Simulation summary

TiSnS2Se2 [Pm], sheet, 1 layer by PBE+D3(BJ) → E_form -0.7 eV per atom